Computed values

compound	space group	case	functional	remark	result
breithauptite (NiSb)	P63/mmc	neutral Sb vacancy, 48-atom cell, Sb-rich	r²SCAN	-	formation energy 2.09 eV
SnGe3C4	-	nanosheet	GGA-PBEsol	doubtful: the cell and its end members may not have kept one structure	mixing energy relative to isostructural GeC and SnC sheets 35.60 meV/atom
Zr2Nb3C2N3	Cm	-	LDA	-	density of states N(E) averaged over approximately E_F ± 0.4 eV 0.335 states/eV per atom
4H-Ge(0001) surface	P6_3/mmc, hexagonal	13.4 Å thick hydrogen-passivated film	LDA	-	surface energy referenced to the bulk and molecular H2 0.148 J/m²
Zr2GeSi3(001) surface	C2/m, monoclinic	14.9 Å thick	PET-OMat-S (machine-learned potential)	-	γ_surf 1.35 J/m²
HfNb2TiC4	C2/m	(010) surface, 4.7 Å film	LDA	doubtful: it includes the strain energy of another functional's geometry	γ_surf 3.89 J/m²
TiTaCo3Al3	P-4m2	neutral Al-on-Ti antisite, 32-atom cell	GGA-PBEsol	-	average outward displacement of the defect's nearest neighbors -0.010 Å; largest displacement magnitude among host-lattice atoms 0.057 Å
monoclinic ZrO2	P2_1/c, monoclinic	O-site N (N(O)) (4-fold site), 12.5% N doping	GGA-PBE	-	net μ_spin per cell 1 μ_B; largest local spin magnetic moment μ_spin 0.459 μ_B